Formula & Symmetry & System & Method & Result \\
\hline
KTlCl$_{2}$ & Fm$\bar{3}$m & (110) facet, t$_{film}$ = 5.3 Å & WC & calculated minimum direct energy gap 4.005 eV \\
Mg$_{3}$BN$_{3}$ & P4/mmm & (110) facet, t$_{film}$ = 10.9 Å & HSE06 & calculated minimum direct energy gap 1.883 eV \\
AlB$_{2}$P$_{2}$As & C2 & (100) facet, t$_{film}$ = 15.4 Å & HSE06 & calculated minimum direct energy gap 1.134 eV \\
MoSSe & R3m & 2D form, thickness 1 layer & HSE06+D3 & calculated minimum direct energy gap 2.178 eV; directionally averaged hole effective mass (harmonic mean) 0.542 m₀ \\